formula	theory	remark	result
cubic C(110)/InSe(0001) [P-6m2] junction	r2SCAN+rVV10	-	separation work 0.33 J m⁻²; interface dipole potential -0.05 eV
NbP(001)/ferroelectric orthorhombic HfO2(100) junction	r2SCAN+rVV10	this method failed a lab check: work of separation	separation work 1.64 J m⁻²
trigonal SiO2(01-11)/AlAsO4(01-12) junction	r2SCAN+rVV10	-	separation work 2.04 J m⁻²; interface dipole potential 0.09 eV
TiAl(101)/Si2N2O(100) junction	r2SCAN+rVV10	this method failed a lab check: work of separation	separation work 3.08 J m⁻²
Cs2PtC2(11-20)/SiO2(110) [I-42d] junction	r2SCAN+rVV10	-	separation work 0.98 J m⁻²; interface dipole potential -1.49 eV
P-43m Cu3TaS4(110) on R3c BiFeO3(11-20)	r2SCAN+rVV10	-	separation work 0.80 J m⁻²; interface dipole potential 1.53 eV
Al(001) on LiAlO2(100)	r2SCAN+rVV10	this method failed a lab check: a work of adhesion's change between two substrates	ideal work of separation (W_sep) 0.90 J m⁻²; adhesion work (no more than twice the surface energy of the metal) 0.90 J m⁻²; Young contact angle θY 104 deg
SiO2(001) [P4_12_12]/LaNbO4(110) junction	r2SCAN+rVV10	-	separation work 0.88 J m⁻²; interface dipole potential 2.30 eV
TiN(001) on α-cristobalite-structured SiO2(001)	r2SCAN+rVV10	this method failed a lab check: a work of adhesion's change between two substrates	ideal work of separation (W_sep) 0.97 J m⁻²; adhesion work (no more than twice the surface energy of the metal) 0.97 J m⁻²; Young contact angle θY 120 deg
ZrSi2(010)/LaSF(001) junction	r2SCAN+rVV10	this method failed a lab check: work of separation	separation work 1.32 J m⁻²
MgGeAs2(001)/MgSiAs2(001) junction, lattice match 2	r2SCAN+rVV10	-	separation work 1.98 J m⁻²; interface dipole energy -0.08 eV
Pt3Sn(111) on rutile-structured TiO2(110)	r2SCAN+rVV10	this method failed a lab check: a work of adhesion's change between two substrates	ideal work of separation (W_sep) 0.66 J m⁻²; adhesion work (no more than twice the surface energy of the metal) 0.66 J m⁻²; Young contact angle θY 128 deg
Co2Al9(101)/t-ZrO2(101) junction	r2SCAN+rVV10	this method failed a lab check: work of separation	separation work 1.29 J m⁻²
BiFeO3(11-20)/Na2S(110) junction	r2SCAN+rVV10	-	separation work 0.83 J m⁻²; interface dipole potential 0.67 eV
RuO2(100)/MnBi(10-10) junction	r2SCAN+rVV10	-	separation work 1.68 J m⁻²
NbP(001)/PtTe(0001) junction	r2SCAN+rVV10	the work of separation and contact potential missed their lab checks	separation work 0.85 J m⁻²; contact potential difference -0.17 eV
MgSiAs2(101)/Sr2In2O5(100) junction	r2SCAN+rVV10	-	separation work 1.37 J m⁻²; interface dipole potential 1.24 eV
Pmmn Ag3Sn(100) on P6322 SrTa4O11(11-20)	r2SCAN+rVV10	this method failed a lab check: work of separation	separation work 0.52 J m⁻²
Si(111)/rhombohedral InSe(0001) junction	r2SCAN+rVV10	-	separation work 0.77 J m⁻²; interface dipole potential -0.84 eV
Bi2SiO5(100)/GdTaO4(001) junction	r2SCAN+rVV10	-	separation work 1.85 J m⁻²
TiSi(210)/Ni3Sn4(100) junction	r2SCAN+rVV10	-	separation work 2.61 J m⁻²; contact potential difference 0.11 eV
P6/mmm YCo5(0001) on I-42d SiO2(101)	r2SCAN+rVV10	this method failed a lab check: work of separation	separation work 1.79 J m⁻²
LuPd(110)/Ni3S2(01-12) junction	r2SCAN+rVV10	-	separation work 2.52 J m⁻²; contact potential difference -1.68 eV
Fm-3m ScN(100) on Fd-3m Si(111)	r2SCAN+rVV10	-	separation work 1.84 J m⁻²